Calculations on Fe3Cu2Co2 (C2/m) (on the lattice of Ru3Cu2Co2) with r2SCAN meta-GGA yield a magnetic moment of 1.81 μB per atom. Calculations on manganese perrhenate (P-3m1) with HSE06 hybrid DFT (remark: not the ground state) yield a magnetic moment of 0.45 μB per atom. With PBEsol+SOC, we obtain for MgVI4 (C2/m) (spins parallel) a magnetic moment of 0.50 μB per atom. With PBEsol+SOC, we obtain for Co2Al3 (I4/mmm) (at 3 GPa) a magnetic moment of 0.20 μB per atom. With DFT-LDA, we obtain for VPbO2 (R-3m) a magnetic moment of 0.44 μB per atom. Calculations on CoPt7 (Fm-3m) with r2SCAN meta-GGA (remark: doubtful) yield a magnetic moment of 0.55 μB per atom. Calculations on Pt4CoAl5 (P4/mmm) (+4.5% shear strain between [001] and [100]) with DFT-LDA (remark: doubtful: the run may have ended in a false, metastable or unconverged electronic or spin state) yield a magnetic moment of 0.04 μB per atom. Calculations on TaTiCo2 (Pmmm) (Pmmm order) with SOGGA yield a magnetic moment of 0.50 μB per atom. Calculations on Co5Ni3Pt2 (Amm2) with DFT (PBEsol) yield a magnetic moment of 1.13 μB per atom. Calculations on CaLa2RhO6 (R-3) (-0.75% biaxial strain in the (0001) plane) with HSE06 hybrid DFT yield a magnetic moment of 0.10 μB per atom. Calculations on a two-dimensional (2D) nanosheet of titanous chloride (+1% uniaxial strain along a shortest lattice vector) with DFT (PBEsol) yield a magnetic moment of 0.00 μB per atom. With HSE06 hybrid DFT, we obtain for Ni2Mo3O8 (P63mc) (-1% biaxial strain in the (0001) plane) (remark: doubtful: a label or description may not fit the structure that was computed) a magnetic moment of 0.31 μB per atom. Calculations on CsErSe2 (R-3m) with DFT (PBEsol) yield a magnetic moment of 0.74 μB per atom. With r2SCAN meta-GGA, we obtain for UPd2Al3 (P6/mmm) (remark: not the ground state) a magnetic moment of 0.39 μB per atom. With r2SCAN meta-GGA, we obtain for MnRh2Ga (Fm-3m) (spins up-up-down-down) a magnetic moment of 0.00 μB per atom. Calculations on Pr2O3 (P-3m1) (-2.4% biaxial strain in the (11-20) plane) with DFT (PBEsol) yield a magnetic moment of 0.80 μB per atom.